First-principles data

PET-OMAD-S (machine-learned potential) gives ordered Sn<sub>0.5</sub>Ge<sub>2.5</sub>C [#160] ((0001) in-plane biaxial strain of +0.75%) a lowest optical phonon frequency at Γ (imaginary shown as negative) of 45.05 cm-1.

hybrid DFT (HSE06) predicts that TiSSe [Pnma] has a calculated energy band gap of 0.63 eV.

hybrid DFT (HSE06) gives L12 CrPt<sub>3</sub> [#221] (remark: without LO-TO splitting) a top zone-centre optical mode of 215 cm-1.

PET-OMat-S+D3(BJ) (machine-learned potential) gives Na<sub>4</sub>Ag<sub>2</sub>Br<sub>3</sub>Cl<sub>3</sub> [#38] a polycrystalline shear wave velocity of 1.867 km/s and an elastic Debye temperature θ<sub>D</sub> of 218.3 K.